Simulation summary

r²SCAN gives monoclinic NaSb (space group P2<sub>1</sub>/c) a minimum nearest-neighbour distance for Na of 3.236 Å.